DFT results

Q: What does HSE06 ΔSCF on r2SCAN+rVV10 geometries give for a C atom (in C6H18N3Zr; bonded to 3 H and N; one of 2 alike) of the adsorbed product of the step O-Zr(NEtMe)3* + NH3 → O-Zr(NH2)(NEtMe)2* + HNEtMe (earlier: Zr(NEtMe)4 binds at O-H and loses NEtMe as HNEtMe) on α-cristobalite SiO2(101) with 4.9 single silanols per nm² (coverage 0.61 per nm²) (remark: not checked against measurements; the product may have lower forms)?
A: The core-electron binding-energy shift, C 1s, relative to C bonded to 3 H and N in Zr(NEtMe)4 gas, averaged over 4 such sites is 0.00 eV.

Task: estimate the r2SCAN ΔSCF on r2SCAN+rVV10 geometries result for a C atom (in C5H12CuSi; bonded to 3 H and Si; one of 3 alike) of the adsorbed product of the step O-H* + Cu(hfac)(vtms) → O-Cu(vtms)* + Hhfac (vtms = vinyltrimethylsilane) on hydroxylated monoclinic HfO2(-111), with 2.3 terminal OH and 2.3 bridging OH per nm² (coverage 0.76 per nm²) (remark: not checked against measurements; the product may have lower forms).
Answer: core-level C 1s binding-energy shift (relative to C bonded to 3 H and Si in gaseous Cu(hfac)(vtms)) -0.44 eV, initial-state part of the C 1s shift (relative to C bonded to 3 H and Si in gaseous Cu(hfac)(vtms)) 0.26 eV and final-state (screening) part of the C 1s shift (relative to C bonded to 3 H and Si in gaseous Cu(hfac)(vtms)) -0.70 eV

Q: What does PBEsol ΔSCF on r2SCAN+rVV10 geometries give for a C atom (in C8H24N4Ta; bonded to 3 H and N; one of 8 alike) of reacted Ta(NMe2)5 (split into C8H24N4Ta (on Mo) and C2H6N (on Mo)) on pristine Mo(110) (coverage 0.89 per nm²) (remark: not checked against measurements; other products may be lower; the hole is probably overscreened in this small cell; a charge-transfer final state, so the main line may lie higher)?
A: The C 1s BE shift (adsorbate-free surface WF added, ref. C bonded to 3 H and N in PDMAT gas) is 0.13 eV.

Q: What does PBEsol ΔSCF on r2SCAN+rVV10 geometries give for a C atom (bonded to H, C and N; 1.2 Å above the adsorbate-free surface's top heavy atom) of intact adsorbed imidazole on surface-hydroxylated anatase TiO₂(001) (4.7 OH_t/nm²) (coverage 0.78 per nm²) (remark: not checked against measurements; the real surface's full reconstruction is left out)?
A: The core-level C 1s binding-energy shift (relative to C bonded to H, C and N in gaseous imidazole, 1.37 and 1.37 Å from its heavy neighbours) is 0.21 eV.

Task: estimate the PBEsol ΔSCF on r2SCAN+rVV10 geometries result for a C atom (bonded to 2 H, N and C; 2.9 Å above the adsorbate-free surface's top heavy atom; one of 4 alike) of intact adsorbed Ta(NtBu)(NEt2)3 on bare α-Al2O3(0001) (coverage 0.73 per nm²) (remark: not checked against measurements; partly dissociated, with a bond stretched by over 18%).
Answer: core-level C 1s binding-energy shift (relative to C bonded to 2 H, N and C in gaseous Ta(NtBu)(NEt2)3, a mean over 6 such atoms) -0.49 eV

Task: estimate the r2SCAN ΔSCF on r2SCAN+rVV10 geometries result for a C atom (in C5H7O2; bonded to O and 2 C; one of 2 alike) of reacted acetylacetone (enol) (split into C5H7O2 (on Zr) and H (on O)) on hydroxylated (1̄11) face of monoclinic-phase ZrO₂ bearing 4.5 bridging OH groups per square nanometer (coverage 0.75 per nm²) (remark: not checked against measurements; other products may be lower; less sure, as electrons probably drifted into a level that the hole pulls down).
Answer: ΔEB(C 1s) relative to C bonded to O and 2 C in the free Hacac molecule, C–O 1.25 Å, C–C 1.43–1.50 Å -1.15 eV and final-state (screening) part of the C 1s shift (relative to C bonded to O and 2 C in gaseous Hacac, C-O 1.25 Å, C-C 1.43 to 1.50 Å) -1.45 eV

Task: estimate the r2SCAN ΔSCF on HSE06 geometries result for a C atom (bonded to 4 Si at 1.86 to 1.89 Å; 2.2 Å from the defect's centre; 6.8 Å into the 4H-SiC from the interface) at interstitial H (charge -1; 6.8 Å into the 4H-SiC from the interface) in a stack of nitrided SiO₂ film on a 4H-SiC(112̄0) substrate (remark: atoms' shifts narrowly missed their lab check; one small model of the interface).
Answer: defect-induced shift in the C 1s binding energy of the same atom -0.65 eV

Task: estimate the RPBE ΔSCF on r2SCAN+rVV10 geometries result for a C atom (in C8H13Pt; bonded to H, 2 C and Pt; one of 4 alike) of the adsorbed product of the step Pt(MeCp)Me3 → Pt(MeCp)Me2* + Me* on Ru(0001) slab with an ordered (2×2) overlayer of O adatoms in threefold hcp positions (¼ monolayer) (coverage 0.99 per nm²) (remark: not checked against measurements; the product may have lower forms).
Answer: core-level C 1s binding-energy shift (relative to C bonded to H, 2 C and Pt in gaseous Pt(MeCp)Me3, C-C 1.43 Å, C-Pt 2.33 Å, after adding the adsorbate-free surface's work function) -0.48 eV

Task: estimate the PBEsol ΔSCF on r2SCAN+rVV10 geometries result for a C atom (bonded to H and 2 C, and to Ir of the surface; one of 4 alike) of intact adsorbed CoCp2 on bare Ir(111) (coverage 0.98 per nm²) (remark: not checked against measurements; partly dissociated, with a bond stretched by over 18%; may be in another magnetic state).
Answer: XPS chemical shift of C 1s vs. C bonded to 4 H in CH₄(g) (adsorbate-free surface work function added) -1.38 eV

Q: What does r2SCAN ΔSCF on r2SCAN+rVV10 geometries give for a C atom (bonded to 3 F and C; one of 2 alike) of intact adsorbed hexafluoroacetylacetone (enol) on ZnO(0001) (wurtzite, hydroxylated, 5.6 bridging OH/nm²) (coverage 0.92 per nm²) (remark: not checked against measurements; the slab has an unscreened polarization field; a bond of the surface opens)?
A: The ΔBE(C 1s) relative to the C bonded to 3 F and C in gaseous hfacH, average of 2 such atoms is -3.76 eV, the initial-state part of the C 1s shift (relative to C bonded to 3 F and C in gaseous Hhfac, a mean over 2 such atoms) is -2.54 eV and the final-state (screening) part of the C 1s shift (relative to C bonded to 3 F and C in gaseous Hhfac, a mean over 2 such atoms) is -1.22 eV.

Task: estimate the RPBE ΔSCF on r2SCAN+rVV10 geometries result for a C atom (bonded to 2 H and C, and to Ru of the surface) of intact adsorbed (2,4-dimethylpentadienyl)(ethylcyclopentadienyl)ruthenium on clean RuAl(110) (coverage 1.00 per nm²) (remark: not checked against measurements; partly dissociated, with a bond stretched by over 18%).
Answer: core-level C 1s binding-energy shift (relative to C bonded to 2 H, C and Ru in gaseous Ru(EtCp)(dmpd), after adding the adsorbate-free surface's work function) -0.53 eV

Q: What does r2SCAN ΔSCF on r2SCAN+rVV10 geometries give for a C atom (bonded to H and 2 O) of intact adsorbed HCOOH on bare GaAs(110) (coverage 0.74 per nm²) (remark: not checked against measurements; less sure, as electrons probably drifted into a level that the hole pulls down)?
A: The C 1s XPS chemical shift with respect to C bound to H and 2 O in gas-phase HCOOH is -2.23 eV and the final-state effect on the C 1s BE shift, referenced to C bonded to H and 2 O in the gas-phase HCOOH molecule is -3.83 eV.